First-principles data

Q: What does r2SCAN meta-GGA give for Al1 F6 Li1 Zn1 [P2]?
A: The ΔEf is -3.27 eV per atom.